First-principles data

We ran HSE on Sr2HfO4 in Pbam (-1.5% biaxial strain in the (001) plane) and found that its volume is 14.5 Å³/atom. When Rb2NaInBr4 in P2/m is calculated with r²SCAN, the static dielectric constant is 10.0.